Calculated properties

Crystal & System & Theory & ²⁵Mg quadrupolar coupling constant C$_Q$ [MHz] & Local spin population from Voronoi analysis [electrons] \\
\hline
periclase (MgO) & Tc incorporated on the Mg sublattice, charge 0, spin 1/2, about D4h symmetry, nucleus: Mg with 6 O at 2.09 to 2.12 Å, 2.99 Å from the atom with the most spin, mean of 4 alike & DD-PBE0 on HSE06 geometries & 0.90 & 0.002 \\